Simulation summary

formula	space group	system	method	mean shielding of ¹⁷O [ppm]	spread of ¹⁷O's shielding between its sites [ppm]
Hf3GeO8	I-42m	element: O	r2SCAN-L	-6	218